Au4Cu2LiZn2 [C2/m] was studied in DFT-r2SCAN, where its DOS within ~0.4 eV of E_F equals 0.250 states/eV per atom and its ΔE_mix vs. C2/m Au4Cu2Zn3 and C2/m Au4Cu2Li3 equals -10.01 meV/atom.
A neutral Ga monovacancy (site 4 of 7) in trigonal AlGa7TeSe7 [P3m1] (48-atom simulation cell, with respect to the elemental phases) was studied in r²SCAN+D4, where its formation enthalpy equals 3.05 eV.